Compound, Symmetry, Case, Method, Result
MnCr2Se4, Fd-3m, "neutral chromium antisite on the manganese site, simulation box of 28 atoms", PBEsol+DMFT, largest lasting moment of a d shell in the paramagnet 4.723 μB; largest instantaneous moment of a d shell 4.755 μB
NbV2Ru6Zn3, Immm, -, PBEsol+DMFT, largest lasting moment of a d shell in the paramagnet 0.118 μB; largest instantaneous moment of a d shell 1.740 μB; mass enhancement of the quasiparticles 1.180
WMn2Ga, Fm-3m, "neutral manganese vacancy defect, simulation box of 32 atoms", PBEsol+DMFT, largest lasting moment of a d shell in the paramagnet 1.176 μB; largest instantaneous moment of a d shell 2.205 μB
LaFeF6, Fm-3m, "(001) facet, 8.5 Å thick layer", PBEsol+DMFT, largest lasting moment of a d shell in the paramagnet 4.807 μB; largest instantaneous moment of a d shell 4.824 μB
La3NiAl5, P31m, "silicon substitutional on aluminum (9-fold site), 1/15 substitution", PBEsol+DMFT, largest lasting moment of a d shell in the paramagnet 0.055 μB; largest instantaneous moment of a d shell 1.023 μB
MoW2O8, Amm2, "nitrogen substitutional on oxygen (site 2 of 6), 12.5% N substitution", PBEsol+DMFT, largest lasting moment of a d shell in the paramagnet 0.169 μB; largest instantaneous moment of a d shell 1.595 μB
Fe3Ni20B6, Fm-3m, "neutral B vacancy, 29-atom cell", PBEsol+DMFT, largest lasting moment of a d shell in the paramagnet 2.769 μB; largest instantaneous moment of a d shell 2.929 μB
ScNi4Au, F-43m, "Zn substituting for Ni, 25% Zn", PBEsol+DMFT, largest lasting moment of a d shell in the paramagnet 0.073 μB; largest instantaneous moment of a d shell 0.979 μB